## antipolar orthorhombic (Pbca) HfO2 with La on 6.25% of the cation sites and Ta on 6.25% of the cation sites, clamped to the polar phase's (001) plane at -2% biaxial strain, in its own lowest orientation, one quasi-random Hf28La2Ta2O64 cell
PBEsol results
remark: not checked against measurements
short lattice constant of the pseudocubic cell: 4.955 Å
intermediate pseudo-cubic cell parameter: 5.146 Å
longest cell edge in the pseudocubic setting: 5.244 Å